Calculated properties

- (101) dicopper oxide surface (space group P4₃2₁2), 7.0 Å thick layer: DFT-r2SCAN (remark: doubtful: the cells may differ in a second way, such as a distortion that only some of them made, so their differences needn't come from the stated change) surface energy per unit area 0.32 J m⁻²